Q: What does r²SCAN give for a N_C center (next to 3 Si and 1 Ta) in TaWSi₂C₄ (P3m1, trigonal) (site fraction 1/16)?
A: The unit cell dimension a is 3.147 angstrom, the length of lattice vector c is 11.05 angstrom, the average bond length at the dopant site (4 nearest neighbors) is 1.990 angstrom and the relative change in volume per atom is -0.691 %.

Task: estimate the PBE result for a Ru_Al center in A15 Mo₃Al (Pm-3n, cubic) (site fraction 1/8).
Answer: unit cell dimension a 4.974 angstrom, average bond length at the dopant site (12 nearest neighbors) 2.778 angstrom and relative change in volume per atom 0.213 %

Task: estimate the PBE result for Cr substituting for W (next to 12 Al) in W2CuAl5 (Cmmm) (under +1.6% of biaxial strain in the (110) plane, 25% Cr).
Answer: unit cell dimension a 5.309 angstrom, b 5.435 angstrom, length of lattice vector c 8.382 angstrom, average bond length at the dopant site (12 nearest neighbors) 2.816 angstrom and relative change in volume per atom -0.458 %

Task: estimate the r²SCAN+D3(BJ) result for a Sb_W center in WMoSe₂Te₂ (P3m1, trigonal) (site fraction 1/4).
Answer: unit cell dimension a 3.475 angstrom, length of lattice vector c 13.59 angstrom, average bond length at the dopant site (6 nearest neighbors) 2.854 angstrom and relative change in volume per atom 3.479 %